DFT results

DFT (PBEsol) run on InCuNi (P3m1, no. 156), pressure: 5 GPa finished: lattice constant a = 4.225 Å, lattice constant c = 10.45 Å, density = 9.742 g/cm³, mean distance to the nearest neighbour = 2.533 Å, shortest distance from Cu to its first shell of neighbours = 2.556 Å, longest distance from Cu to its first shell of neighbours = 3.048 Å